DFT results

r2SCAN0 gives MnO (space group #36) (under biaxial strain of -3% in the (001) plane, other dimensions fixed) a maximum local spin moment of 4.199 μ_B, a strain energy per atom of 20.71 meV per atom and a mean in-plane normal stress in the tension-positive convention of -8.836 GPa. Experiment gives unstrained MnO (Fm-3m) an ordered moment of 5 μB (for Mn, neutron diffraction).

r2SCAN meta-GGA gives CeBr2I (space group Cmcm) (on the lattice of AcBr2I) a maximum local spin moment of 1.021 μ_B.